Within HSEsol, the tetragonal SrTiNiAs$_2$(100) surface (I$\bar{4}$m2) (5.9 Å thick) is found to have a net moment of 0.3 μB per atom.
Within r²SCAN+SOC, tetragonal Fe$_4$PdPtB$_4$ (P4/m) is found to have a net moment of 1.0 μB per atom.
orthorhombic ErSCl (Pmmn) was studied in HSE06+D3(BJ), where its net moment equals 1.0 μB per atom.
Within DFT-HSE06, the tetragonal NpNi$_2$Ge$_2$(100) surface (I4/mmm) (4.0 Å thick) (remark: not the ground state) is found to have a net moment of 0.8 μB per atom.
monoclinic Sc$_2$MnCo$_2$Al (C2/m) was studied in DFT-PBEsol, where its net moment equals 0.5 μB per atom.
Within HISS, monoclinic Fe$_5$Ga (C2/m) is found to have a net moment of 2.3 μB per atom.
Within vdW-DF-C09, orthorhombic ZrNb$_2$MoS$_8$ (Pmm2) (remark: doubtful: a missing or small moment may come from starting with too little spin, or none) is found to have a net moment of 0.0 μB per atom.
the tetragonal Gd$_2$AgZn(110) surface (P4/mmm) (10.1 Å thick) was studied in SOGGA, where its net moment equals 3.7 μB per atom.
Fe2PdMn5Co (Cm) was studied in DFT-PBEsol (remark: doubtful), where its net moment equals 0.0 μB per atom.
CrPd3Au (C2/c) was studied in r²SCAN+rVV10 (remark: not the ground state), where its net moment equals 0.8 μB per atom.
MnTi2S4 (C2/m) was studied in DFT-PBEsol, where its net moment equals 0.5 μB per atom.
Within DFT-PBEsol, the monoclinic RuCo$_2$Ni$_3$Al$_6$(100) surface (P2/m) (6.0 Å thick) is found to have a net moment of 0.0 μB per atom.
Heusler Zr$_2$TiAl was studied in TM, where its net moment equals 0.5 μB per atom.
monoclinic V$_2$Sn$_3$Se$_{10}$ (C2/m) was studied in DFT (LDA), where its net moment equals 0.1 μB per atom.
the monoclinic FePd$_2$Ni$_6$(010) surface (C2/m) (3.6 Å thick) was studied in HSE03, where its net moment equals 1.1 μB per atom.
tetragonal UOS (uranium oxysulphide) (P4/nmm) was studied in LDA+U, where its net moment equals 0.7 μB per atom.
the hexagonal Sc$_2$Fe$_3$Cu(10$\bar{1}$0) surface (P6$_3$/mmc) (4.2 Å thick) was studied in DFT-PBEsol, where its net moment equals 1.0 μB per atom.
Within DFT-r2SCAN, the tetragonal Sc$_4$CoCu$_3$(110) surface (P4/mmm) (11.2 Å thick) is found to have a net moment of 0.1 μB per atom.
TiMnSb (Pnma) was studied in r²SCAN+rVV10 (remark: doubtful), where its net moment equals 0.7 μB per atom.
Within DFT-PBEsol, the monoclinic CoFe$_2$Se$_4$(010) surface (C2/m) (8.7 Å thick) is found to have a net moment of 0.4 μB per atom.
Within TASK, monoclinic CuNiO$_2$ (C2/m) (remark: doubtful) is found to have a net moment of 0.2 μB per atom.
Within DFT-PBEsol, the tetragonal TbNiSb$_2$(100) surface (P4/nmm) (8.6 Å thick) is found to have a net moment of 1.4 μB per atom.
Within DFT-HSE06, Co4Pt4Ni (I4/mmm) is found to have a net moment of 1.1 μB per atom.
Within HSEsol, cubic V$_4$CoRu$_3$ (Im$\bar{3}$m) is found to have a net moment of 0.6 μB per atom.